DFT results

According to r²SCAN+rVV10, SiH2(NHtBu)2 adsorbed on bare MgO(100) (coverage 0.71 per nm², intact) has a shortest bond from adsorbate N to surface Mg of 2.39 Å, a shortest bond from adsorbate Si to surface O of 1.72 Å, a largest change in Si-H bond length on adsorption of 0.086 Å, a largest change in Si-N bond length on adsorption of 0.078 Å and a largest change in C-N bond length on adsorption of 0.022 Å.